First-principles data

DFT-r2SCAN predicts that Tb₃Os (No. 62) has an imaginary part of the interband dielectric function at 3 eV of 16 and an imaginary part of the interband dielectric function at 5 eV of 6.6.